formula, case, functional, remark, result
non-crystalline In–Ga–Zn oxide with [In]:[Ga]:[Zn] = 2:1:2, "In atom (neighbours O at 2.09, 2.18, 2.20, 2.20 and 2.22 Å; nearest metal Zn at 3.05 Å; 4.85 Å from the defect) at an O vacancy (charge +1; the missing O was bonded to 2 In and 2 Zn; nearest metals Zn at 1.8 Å, Zn at 1.9 Å, In at 2.2 Å, In at 2.6 Å and Ga at 3.3 Å)", r²SCAN, a learned potential made the glass; it may ionize in a larger cell; this form is never the stable one in HSE06, s-orbital spin population in the atom's PAW sphere 0.003 electrons; l = 1 projected spin population in the atom's PAW augmentation sphere 0.000 electrons; d-orbital spin population in the atom's PAW sphere 0.000 electrons
an antiparallel bilayer of HfS2 on GaS in AbbA BaC stacking, "sites lettered from the bottom, anions in capitals, strained to a common lattice", rev-vdW-DF2 with spin-orbit coupling, not checked against measurements, calculated electronic band gap 0.96 eV
the gas-phase dissociative ionization e⁻ + SiMe2(tBu) → SiMe(tBu)⁺ + CH3 + 2 e⁻, -, PBE0-D3(BJ)//ωB97X-D3(BJ), not checked against measurements, reaction threshold energy from thermochemistry at 0 K 10.03 eV
"H-covered Si(110) surface, apart from the reacting sites", "reaction BH3(g) → BH2* + H* (dissociative adsorption) at two bonded surface atoms (bare Ge and bare Ge), slab model with a 1.25 nm² lateral cell", HSE06-D3(BJ)//r2SCAN+rVV10, not checked against measurements, adsorption energy before reaction (negative if bound) -1.29 eV; product energy referenced to the separated reactants -1.54 eV
reaction Ru(C2H5)Cp(CO)2* → Ru(cyclo[CCHCHCHCH])(C2H5)(CO)2* + H* on Ru(10-15) precovered with 8.9 NH per nm², slab area 1.69 × 10⁻¹⁴ cm² per cell, RPBE//rev-vdW-DF2, it binds differently on the clean surface, "change in apparent activation energy relative to the clean surface, both measured from the gas phase 2.69 eV"
bond-breaking step that turns adsorbed RhF5 into adsorbed RhF4 plus fluorine adatom on Al/Rh-terminated RhAl(110), -, harmonic transition-state theory on r2SCAN+rVV10//rev-vdW-DF2, the same calculation in rev-vdW-DF2 missed its lab check on barriers, "decadic logarithm of the forward rate coefficient in s⁻¹ at 200 °C 11.7; decadic logarithm of the forward rate coefficient in s⁻¹ at 300 °C 11.8; decadic logarithm of the forward rate coefficient in s⁻¹ at 400 °C 12.0; log10 of the site-normalized backward rate constant in s⁻¹ at unit coverages, 300 °C -0.4"
amorphous InGaZnO4 of low density (5.24 g/cm³), "In atom (bonded to 4 O; to 5 O without the defect; 1.73 Å from the defect) at an O vacancy holding one H (charge -1; as H on metal; the missing O was bonded to 1 In and 2 Zn; nearest metals In at 1.7 Å, Zn at 1.8 Å, Zn at 1.9 Å, Zn at 2.5 Å and Zn at 3.2 Å)", r²SCAN, "such values missed their lab check, which had only other elements; a learned potential made the glass; metals trap two of the electrons, and in HSE06 such forms are almost never as stable as charge +1", ¹¹⁵In nuclear quadrupole coupling constant (C_Q) 335 MHz; η (EFG) 0.20
clean Cu(111) surface, "reaction MoO2Cl2 → MoO2Cl* + Cl* at a full inhibitor layer of acetic acid (bound by AcOH → C2H3O2* + ½ H2; 6.7 per nm²), less one molecule per cell,, 1.48 nm² of surface per supercell", r2SCAN+rVV10, "not checked against measurements; the inhibitors move aside, over an unknown barrier", ΔEr for forming the adsorbed products from the non-interacting reactants -1.73 eV
amorphous Ga-Zn mixed oxide with a molar Ga-to-Zn ratio of 1:2, "O atom (bonded to 2 Ga and 2 Zn; to 2 Ga and 1 Zn without the defect; 3.15 Å from the defect) at an O vacancy (charge 0; the missing O was bonded to 2 Ga and 1 Zn; nearest metals Ga at 1.6 Å, Ga at 1.6 Å, Zn at 2.9 Å, Zn at 3.4 Å and Zn at 3.4 Å)", LAK on r2SCAN geometries, such values missed their lab check; a learned potential made the glass; includes a lasting rearrangement of the glass, ¹⁷O quadrupolar coupling constant C_Q -2.99 MHz
the gas-phase dissociative electron attachment e⁻ + TaCl5(C2H4) → TaCl5⁻ + C2H4, -, PBE0-D3(BJ)//ωB97X-D3(BJ), not checked against measurements, reaction threshold energy from thermochemistry at 0 K -2.19 eV
"amorphous Si3N4, surface groups: 4.3 NH2/nm² + 4.3 NH/nm²", "MoCl5 adsorbed on a full inhibitor layer of 1,2-ethanedithiol (bound by ethanedithiol + NH2* → C2H5S2* + NH3; 3.4 per nm²), less one molecule per cell,, 1.16 nm² of surface per supercell", r2SCAN+rVV10, not checked against measurements; one patch of a glass that a learned potential made; the reference layer relaxed to a lower form; the slab has a lower form, "adsorption energy for molecular (undissociated) adsorption, negative if favorable -1.33 eV"
gas-phase reaction Te(SH)2 → Te(SH) + SH, -, a collision-limit estimate on PBE0-D3(BJ), not checked against measurements, log10 of the upper limit to the high-pressure-limit rate constant (s⁻¹) at 200 °C -6.8; log10 of the upper limit to the high-pressure-limit rate constant (s⁻¹) at 300 °C -2.6; log10 of the upper limit to the high-pressure-limit rate constant (s⁻¹) at 400 °C 0.3